Computed values

According to DFT-PBE, CdCuGe (space group Ima2) has a DOS near E_F (about ±0.2 eV) of 0.318 states/eV per atom. At the PW91 level, the neutral V_Ga defect (4-fold site) in CGa2S (space group R3m, no. 160) (28-site supercell, all Δμ = 0 relative to the elemental phases) (remark: doubtful: it includes the strain energy of another functional's geometry) shows a defect formation enthalpy ΔH_f of 2.65 eV. According to HSE06@PBE, a (11-20)-oriented As2BGa surface (space group R3m, no. 160) (d_slab = 3.7 Å) has an ionization energy of 5.83 eV. At the r2SCAN+rVV10 level, Ag4Cu2GaSn (space group Amm2, no. 38) (remark: doubtful: the cell and its end members may not have kept one structure) shows an energy relative to the composition-weighted average of Cu6GaSn and Ag6GaSn in their P-6m2 forms of 65.13 meV/atom. According to DFT-HSE06, a freestanding sheet of Ga3In3SSe2Te3 (remark: doubtful) has an ionization energy of 5.17 eV. At the PBE0@PBE level, a (11-20)-oriented AlGaIn2N4 surface (space group P3m1, no. 156) (d_slab = 5.1 Å) shows an electron affinity of 4.10 eV. According to PBE+D4, a freestanding sheet of InS (space group P-6m2, no. 187) (4-layer slab) has an ionization energy of 5.87 eV. At the DFT-PBE level, a (111)-oriented bcc Mo surface (d_slab = 5.5 Å) shows a DOS near E_F (about ±0.2 eV) of 1.285 states/eV per atom. According to PET-OMat-S (machine-learned potential), the As_Sn defect in Ge7Sn (space group Pmm2, no. 25) (substitution level 1/4) has a substitutional energy of 0.00 eV. According to DFT-PBE, a (001)-oriented LuNaO2 surface (space group I4_1/amd, no. 141) (d_slab = 5.0 Å) (remark: doubtful) has an average nearest-neighbor distance of 2.171 Å and a minimum interatomic distance of 2.080 Å. According to DFT-PBEsol, a (001)-oriented NaCl-type BaSe surface (d_slab = 6.6 Å) has an average nearest-neighbor distance of 3.177 Å, a slab thickness between the outermost nuclei of 3.201 Å and a minimum interatomic distance of 3.177 Å. According to DFT-PBEsol, the (110) surface of Sc3Ga2N5 (space group I4/mmm) (6.6 Å film) has an E_surf of 1.11 J/m².